Calculated properties

When Ti<sub>2</sub>NiZn (P4/mmm) is calculated with r²SCAN, the reflectance (450 nm) is 46 %, the reflectance (550 nm) is 48 %, the reflectance (633 nm) is 49 % and the reflectance (650 nm) is 49 %.

We ran r²SCAN on Pt8GaAl2 (Immm) and found that its reflectance (450 nm) is 57 %, its reflectance (550 nm) is 61 %, its reflectance (633 nm) is 61 % and its reflectance (650 nm) is 61 %.

We ran r²SCAN on Y<sub>2</sub>PSe (I4<sub>1</sub>/amd) and found that its reflectance (450 nm) is 22 %, its reflectance (550 nm) is 17 %, its reflectance (633 nm) is 6 % and its reflectance (650 nm) is 6 %.

We ran r²SCAN on Fe<sub>2</sub>PdAu (P4/mmm) and found that its reflectance (450 nm) is 51 %, its reflectance (550 nm) is 60 %, its reflectance (633 nm) is 66 % and its reflectance (650 nm) is 66 %.

When CaCuZn2 (R3m) is calculated with r²SCAN, the reflectance (450 nm) is 63 %, the reflectance (550 nm) is 62 %, the reflectance (633 nm) is 69 % and the reflectance (650 nm) is 72 %.

We ran r²SCAN on CaPt<sub>2</sub>Al<sub>3</sub> (C2/m) and found that its reflectance (450 nm) is 49 %, its reflectance (550 nm) is 69 %, its reflectance (633 nm) is 74 % and its reflectance (650 nm) is 75 %.

We ran r²SCAN on Np<sub>2</sub>Be<sub>4</sub>AlSi<sub>3</sub> (P-4m2) and found that its reflectance (450 nm) is 48 %, its reflectance (550 nm) is 47 %, its reflectance (633 nm) is 50 % and its reflectance (650 nm) is 50 %.

We ran r²SCAN on Hf<sub>4</sub>InAsN<sub>2</sub> (P-6m2) and found that its reflectance (450 nm) is 51 %, its reflectance (550 nm) is 52 %, its reflectance (633 nm) is 52 % and its reflectance (650 nm) is 52 %.

We ran r²SCAN on TaIr2 (Cmmm) and found that its reflectance (450 nm) is 57 %, its reflectance (550 nm) is 57 %, its reflectance (633 nm) is 56 % and its reflectance (650 nm) is 56 %.

We ran r²SCAN on TaCoNi<sub>4</sub> (F-43m) and found that its reflectance (450 nm) is 52 %, its reflectance (550 nm) is 56 %, its reflectance (633 nm) is 61 % and its reflectance (650 nm) is 62 %.

When In<sub>3</sub>O<sub>3</sub>N (Ima2) is calculated with r²SCAN, the reflectance (450 nm) is 17 %, the reflectance (550 nm) is 17 %, the reflectance (633 nm) is 16 % and the reflectance (650 nm) is 16 %.

We ran r²SCAN on Mn5Si3-type Zr<sub>5</sub>Si<sub>3</sub> and found that its reflectance (450 nm) is 52 %, its reflectance (550 nm) is 49 %, its reflectance (633 nm) is 53 % and its reflectance (650 nm) is 53 %.